Computed values

| Formula | Space group | Theory | Inverse range of the screening [Å⁻¹] |
|---|---|---|---|
| Ba2LuH3O2 | Cccm | a fit to the RPA's screening (on r2SCAN's bands) | 1.30 |
| Ba3Cd2As2S2 | R-3m | a fit to the RPA's screening (on r2SCAN's bands) | 1.20 |
| wadeite-type Rb2TiSi3O9 | - | a fit to the RPA's screening (on r2SCAN's bands) | 1.37 |
| mercury cadmium fluoride (HgCd2F6) | P-3m1 | a fit to the RPA's screening (on r2SCAN's bands) | 1.46 |